TaReS2Te2 (P3m1), -0.75% biaxial strain in the (0001) plane; PBE+D3(BJ); density of electronic states g(E) within roughly 0.2 eV on either side of the Fermi level 0.863 states/eV per atom; elastic strain energy 0.937 meV/atom; avg. in-plane stress (+ = tension) -0.951 GPa
CdGe2SiTe5 (P3m1), -2.4% biaxial strain in the (0001) plane, other dimensions held; DFT-LDA; density of electronic states g(E) within roughly 0.2 eV on either side of the Fermi level 0.556 states/eV per atom; avg. in-plane stress (+ = tension) -3.334 GPa
Se (C2/m), at 1 GPa; DFT (PBE) (remark: doubtful); density of electronic states g(E) within roughly 0.2 eV on either side of the Fermi level 0.183 states/eV per atom
SrHg2CO (P3m1); DFT (PBEsol); density of electronic states g(E) within roughly 0.2 eV on either side of the Fermi level 0.230 states/eV per atom
ZnAuAlO4 (R3m), at 16 GPa; DFT-LDA; density of electronic states g(E) within roughly 0.2 eV on either side of the Fermi level 0.331 states/eV per atom
CsCl-type NiAl; DFT (r2SCAN); density of electronic states g(E) within roughly 0.2 eV on either side of the Fermi level 0.412 states/eV per atom; average vF 7.312 10⁵ m/s
Y2Ni3PCl (R3m), -2% uniaxial strain along [0001]; DFT (PBE); density of electronic states g(E) within roughly 0.2 eV on either side of the Fermi level 0.513 states/eV per atom; elastic strain energy 0.784 meV/atom; σ (uniaxial, tension positive) -0.654 GPa
HfZr2TaMo2 (Imm2), +3% biaxial strain in the (001) plane, other dimensions held; DFT (PBEsol); density of electronic states g(E) within roughly 0.2 eV on either side of the Fermi level 1.184 states/eV per atom; elastic strain energy 33.13 meV/atom; avg. in-plane stress (+ = tension) 8.754 GPa